DFT results

* reaction MoO2Br2(g) + 4 BH3(g) → Mo(s) + 2 BH2Br(g) + 2 BH2OH(g) + H2(g): RPBE//rev-vdW-DF2 (remark: this method missed its lab check, putting depositions too far uphill) ΔE<sub>el</sub> for the reaction -3.33 eV, reaction Gibbs energy at 200 °C with all gaseous species at partial pressures of 1 bar -3.09 eV, reaction Gibbs energy at 300 °C with all gaseous species at partial pressures of 1 bar -3.08 eV, reaction Gibbs energy at 400 °C with all gaseous species at partial pressures of 1 bar -3.07 eV